As on Si's site in moganite (SiO2) (C2/c) (site 8f at 0.17 0.25 0.15) was studied in DD-RSH-CAM, where its transition level above valence band (+1/0) equals 6.84 eV, its transition level below conduction band (+1/0) equals 4.04 eV, its transition level above valence band (0/-1) equals 6.84 eV and its transition level below conduction band (0/-1) equals 4.04 eV. The Al-Al pair (Al<sub>Si</sub>–Al<sub>Si</sub>) in zircon-type hafnium(IV) silicate was studied in HSE (remark: the host may rearrange around Al_Si–Al_Si(+1)), where its transition level above valence band (+1/0) equals 0.44 eV and its transition level below conduction band (+1/0) equals 6.81 eV. Te vacancy in AgGaTe2 (I-42d) was studied in DD-RSH-CAM, where its transition level above valence band (+2/0) equals 0.35 eV, its transition level below conduction band (+2/0) equals 1.24 eV, its transition level above valence band (0/-1) equals 0.85 eV, its transition level below conduction band (0/-1) equals 0.73 eV, its transition level above valence band (-1/-2) equals 0.98 eV and its transition level below conduction band (-1/-2) equals 0.61 eV. A substitutional Mg impurity at the Y site in YF<sub>3</sub> (yttrium(III) fluoride) (P6<sub>3</sub>/m) was studied in HSE, where its transition level above valence band (0/-1) equals 1.61 eV and its transition level below conduction band (0/-1) equals 8.82 eV.